Q: What does PBEsol give for a scandium substitutional on yttrium (next to 4 Mg and 8 Y) in Y2Mg [No. 155] (1 of 16 replaced)?
A: The length of lattice vector a is 5.889 Å, the c lattice constant is 16.71 Å, the mean distance between the dopant and its 12 nearest neighbours is 3.371 Å and the relative change in volume per atom is -1.167 %.

Q: What does LDA give for a neutral vacant nitrogen site in boron nitride (BN) [No. 42] (24-atom simulation cell) (remark: doubtful)?
A: The total spin moment per cell is 0.436 Bohr magnetons and the largest local magnetic moment (spin contribution) is 0.017 Bohr magnetons.

Task: estimate the PBE0 result for NbTl3S2Se2 [No. 42].
Answer: computed widest DOS gap near the Fermi level EF 3.316 eV and computed HOMO-LUMO energy gap ΔEHL 3.316 eV

Q: What does PBEsol give for the (11-20) facet of SnInAg [No. 156] (8.4 Å thick)?
A: The ⟨dNN⟩ is 2.832 Å, the extent of the slab's atomic coordinates along the surface normal is 7.116 Å and the minimum distance between any two atoms is 2.755 Å.

Task: estimate the LDA result for a neutral interstitial hydrogen atom in HgCdSSe [No. 160] (pure-element reservoirs, 28-atom supercell).
Answer: ΔEf 1.0 eV

Task: estimate the PBE result for a neutral vacant tellurium site in Zn2BeS2Te [No. 44] (pure-element reservoirs, 30-atom supercell).
Answer: ΔEf 2.0 eV

Q: What does Stillinger-Weber (force field) give for Cd4Se2STe [No. 25]?
A: The volume per atom is 28 Å3/atom.

Task: estimate the PBE result for a neutral vacant cesium site in ZrRbCsCl6 [No. 216] (pure-element reservoirs, 36-atom supercell).
Answer: ΔEf 5.5 eV

As measured, NbN (phase not stated) has a work function of 3.92 eV.
Task: estimate the PBEsol result for the (11-20) facet of WC-type niobium nitride (5.9 Å thick).
Answer: work function 4.1 eV

Task: estimate the PBEsol result for the (1 0 0) facet of SnSi2Ge3 [No. 119] (H-terminated 6.1 Å slab).
Answer: electron affinity 3.5 eV

Task: estimate the PBE result for the (100) surface of SnSi2CGe2 [I-4m2] (7.3 Å film).
Answer: work function 4.8 eV

Q: What does PBE give for the (11-20) facet of TaVC2 [No. 166] (7.7 Å thick)?
A: The surface energy σ is 3.2 J/m².